Calculated properties

infinite-layer NiLaO2
functional: r2SCAN+U
remark: without LO-TO splitting
ω_max(Γ): 551 cm^-1

HTB-ferric fluoride (space group Cmcm)
functional: r2SCAN+U
remark: without LO-TO splitting
ω_max(Γ): 624 cm^-1

Ti2AlN (space group R3m)
functional: DFT (r2SCAN)
remark: without LO-TO splitting
ω_max(Γ): 601 cm^-1

In2GaF5 (space group P4/mmm)
functional: DFT (r2SCAN)
remark: has imaginary modes; without LO-TO splitting
ω_max(Γ): 505 cm^-1